First-principles data

HSE06 run on geikielite (TiMgO3), (10-11) face, 16.7 Å thick film finished: E_vac − E_CBM = 2.11 eV